We ran DFT-r2SCAN on Pd<sub>3</sub>Te<sub>8</sub> (R-3) and found that its compression modulus is 65 GPa.
We ran r2SCAN+rVV10 on Sc<sub>3</sub>PTe<sub>3</sub> (P2<sub>1</sub>/m) and found that its compression modulus is 52 GPa.
We ran DFT-r2SCAN on La8InBi5 (I-4) and found that its compression modulus is 49 GPa.
We ran DFT-r2SCAN on Ca<sub>12</sub>V<sub>7</sub>ReO<sub>32</sub> (P1) and found that its compression modulus is 84 GPa.
We ran DFT-PBEsol on Sc<sub>4</sub>Sn<sub>3</sub> (I-43d) and found that its compression modulus is 76 GPa.
When Ba2Ru3O8 (C2/m) is calculated with DFT-r2SCAN, the compression modulus is 118 GPa.
When Mg2ZnBN3 (P63/mmc) is calculated with DFT-r2SCAN, the compression modulus is 119 GPa.
We ran DFT-r2SCAN on YCo<sub>3</sub>Ga<sub>2</sub> (P6/mmm) and found that its compression modulus is 131 GPa.
When ScZrN2 (P63/mmc) is calculated with DFT-r2SCAN, the compression modulus is 234 GPa.
When Ca2PN3 (Cmc21) is calculated with DFT-r2SCAN, the compression modulus is 127 GPa.
We ran DFT-r2SCAN on Zr<sub>2</sub>Sb<sub>2</sub>H (P-4m2) and found that its compression modulus is 76 GPa.
We ran DFT-r2SCAN on PaVO5 (Pbcm) and found that its compression modulus is 157 GPa.
When Ba<sub>3</sub>Pt<sub>8</sub>Tl (R3m) is calculated with DFT-PBEsol, the compression modulus is 133 GPa.
When WGa<sub>15</sub>Ge<sub>4</sub>Sb<sub>8</sub>Te<sub>4</sub> (Cm) is calculated with r2SCAN+rVV10, the compression modulus is 54 GPa.
When NiSn(BO3)2 (P2/c) is calculated with r2SCAN+U, the compression modulus is 175 GPa.
When CdMoTeO<sub>6</sub> (P-42<sub>1</sub>m) is calculated with r2SCAN+rVV10, the compression modulus is 68 GPa.
We ran r2SCAN+rVV10 on NaPd2Se3 (P-3m1) and found that its compression modulus is 36 GPa.
We ran r2SCAN+rVV10 on ordered LaTe<sub>0.75</sub>S<sub>0.25</sub> (R-3m) and found that its compression modulus is 65 GPa.
We ran DFT-r2SCAN on MgAl2SiN4 (Pc) and found that its compression modulus is 199 GPa.
When LiMg<sub>5</sub>In<sub>4</sub> (P-1) is calculated with DFT-r2SCAN, the compression modulus is 44 GPa.
When Ti<sub>4</sub>Cd<sub>2</sub>N (Fd-3m) is calculated with r2SCAN+rVV10, the compression modulus is 144 GPa.
We ran DFT-r2SCAN on W<sub>15</sub>CoB<sub>16</sub> (C2) and found that its compression modulus is 352 GPa.
We ran DFT-r2SCAN on CaZr<sub>4</sub>Se<sub>8</sub> (R-3m) and found that its compression modulus is 39 GPa.
When Hf<sub>4</sub>Pt<sub>2</sub>In<sub>5</sub> (P2/m) is calculated with DFT-r2SCAN, the compression modulus is 104 GPa.
When Ba7SrCu24O32 (Fmmm) is calculated with r2SCAN+U, the compression modulus is 89 GPa.
When NiSnO<sub>3</sub> (R-3) is calculated with r2SCAN+U, the compression modulus is 183 GPa.
When Y<sub>11</sub>Pd<sub>4</sub>Cd<sub>9</sub> (Cmmm) is calculated with DFT-r2SCAN, the compression modulus is 67 GPa.
We ran r2SCAN+rVV10 on Cu<sub>15</sub>Mg<sub>8</sub>Ge<sub>8</sub>MoTe<sub>32</sub> (I-4) and found that its compression modulus is 51 GPa.
When Rb<sub>3</sub>Mg<sub>2</sub>Br<sub>7</sub> (I4/mmm) is calculated with r2SCAN+rVV10, the compression modulus is 24 GPa.
When Ti8Si (C2/m) is calculated with DFT-r2SCAN, the compression modulus is 110 GPa.
We ran DFT-r2SCAN on L21 Co<sub>2</sub>NbAl and found that its compression modulus is 201 GPa.
When Hf15Ge16Bi (Cm) is calculated with DFT-r2SCAN, the compression modulus is 127 GPa.